DFT (LDA) gives Mg2CdZn3Se6 in P3m1 a calculated band gap of 0.0 eV. MN12-SX gives BiCsS2 in R3m, no. 160 a calculated band gap of 2.0 eV. In experiments on BiCsS2 (β, CsSbS2 type, P21/c), the band gap is 1.43 eV. rVV10 predicts that Zr2S4Br3Cl in P1, no. 1 has a calculated band gap of 1.4 eV. rVV10 predicts that 3R-molybdenum(IV) telluride has a calculated band gap of 0.7 eV. As measured, MoTe2 (2H, P63/mmc) has a band gap of 1.0 eV (bulk, indirect). GW (G0W0 from r²SCAN) gives YCd2AsO6 in R3, no. 146 a calculated band gap of 3.6 eV. hybrid DFT (HSE06) predicts that Al2GaAs3 in P3m1, no. 156 (+2% (10-10) biaxial strain, out-of-plane dimension fixed) has a calculated band gap of 1.7 eV. r²SCAN+SOC predicts that LiSi2P3 in Imm2, no. 44 has a calculated band gap of 0.4 eV. TASK predicts that BaCa2Br6 in P-31m (+1.2% uniaxial strain along [0001]) has a calculated band gap of 6.9 eV. DFT (PBEsol) predicts that CdSb2PbO6 in R3, no. 146 has a calculated band gap of 1.4 eV. DD-r²SCANH predicts that AlCd2LiSe4 in I-4, no. 82 (at 8 GPa) has a calculated band gap of 3.7 eV. DD-r²SCANH predicts that BaHSCl in P63mc, no. 186 has a calculated band gap of 6.2 eV. HSE06+D3(BJ) gives AlSiS3 in C2/m, no. 12 a calculated band gap of 2.0 eV. hybrid DFT (HSE06) gives PbH2CdO2Cl2 in P3m1 a calculated band gap of 3.3 eV. DFT (LDA) gives Bi4Sb2S3 in P-3m1, no. 164 a calculated band gap of 0.3 eV. r²SCANh gives monoclinic lanthanum disulphide a calculated band gap of 1.4 eV. B1WC gives Ba2SH2 in I4/mmm a calculated band gap of 3.4 eV.